TiCu2Ag in P4mm, tetragonal; DFT (LDA) (remark: doubtful: it includes the strain energy of another functional's geometry); heat of formation: 0.03 eV/atom